First-principles data

With HSE06, we obtain for zinc at the boron position in c-BN (charge 0, spin 1/2, about C3v symmetry, nucleus: N with 4 B at 1.56 to 1.57 Å, 2.38 Å from the atom with the most spin, mean of 3 alike) a ¹⁴N principal hyperfine coupling constant (smallest in magnitude) of 1.86 MHz, a ¹⁴N HFC principal value Aii (second largest in magnitude) of 1.92 MHz, a ¹⁴N hyperfine A-tensor eigenvalue with the largest absolute value of 12.2 MHz and a core polarisation term of the ¹⁴N isotropic HFCC of -3.32 MHz.
With HSE06, we obtain for the germanium–oxygen complex (Ge_Al–O_N) in AlN (charge -1, spin 1/2, about C1 symmetry, nucleus: N with 3 Al at 1.82 to 1.84 Å, 2.33 Å from the atom with the most spin) (remark: this charge is never the stable one) a ¹⁴N principal hyperfine coupling constant (smallest in magnitude) of 54.8 MHz, a ¹⁴N HFC principal value Aii (second largest in magnitude) of 54.8 MHz, a ¹⁴N hyperfine A-tensor eigenvalue with the largest absolute value of 71.8 MHz and a core polarisation term of the ¹⁴N isotropic HFCC of -4.82 MHz.
Calculations on interstitial rhodium in GaN (charge 0, spin 1/2, about C1 symmetry, nucleus: N with 4 Ga at 1.91 to 2.12 Å and 1 Rh at 2.29 Å, 2.29 Å from the atom with the most spin) with HSE06 yield a ¹⁴N principal hyperfine coupling constant (smallest in magnitude) of 9.74 MHz, a ¹⁴N HFC principal value Aii (second largest in magnitude) of 9.83 MHz, a ¹⁴N hyperfine A-tensor eigenvalue with the largest absolute value of 20.5 MHz and a core polarisation term of the ¹⁴N isotropic HFCC of -3.15 MHz.